Co4Pd3 (P3m1) was studied in MACE-MPA-0 (machine-learned potential), where its B_0 equals 174 GPa.

Within HSE, Cd2Ge2P3As (C2, monoclinic) is found to have a B_0 of 71 GPa.

Pt4CuSn (C2/m, monoclinic) was studied in MACE-MPA-0 (machine-learned potential), where its B_0 equals 192 GPa.

Within MACE-MPA-0 (machine-learned potential), Co2TiSnO6 (R3, rhombohedral) is found to have a B_0 of 164 GPa.

Fe6Co (R-3m, rhombohedral) was studied in MEAM (force field), where its B_0 equals 187 GPa.

Within GGA-PBEsol, ZrCr2Al4 (I4/mmm, tetragonal) is found to have a B_0 of 147 GPa.

Within r²SCAN, Ti8Ni2CuAg (I4/mmm) is found to have a B_0 of 138 GPa.

Within GGA-PBEsol, BaNi2Si (P6_3/mmc, hexagonal) is found to have a B_0 of 80 GPa.

Ni4Cu3Al (I4/mmm, tetragonal) was studied in SevenNet-0 (machine-learned potential), where its B_0 equals 180 GPa.

Within PET-OMat-S (machine-learned potential), Ga4Al2P3Sb2As (R3, rhombohedral) is found to have a B_0 of 61 GPa.

Cu3Al2GaTe6 (P31m, trigonal) was studied in PET-OMat-S (machine-learned potential), where its B_0 equals 46 GPa.

Within GGA-PBEsol, CaMg3C6 (Pm) is found to have a B_0 of 84 GPa.